According to r2SCAN, C bound to the Ta vacancy in tantalum diboride (space group P6/mmm) (C coordinated to 3 B, host B in off-lattice positions) (remark: the real crystal is probably full of vacancies, unlike this ideal one) has a shortest C-B distance of 1.46 Å, a distance of C from the nearest ideal Ta site (a vacated one) of 1.25 Å and a distance of C from the nearest vacated B site of 2.1 Å.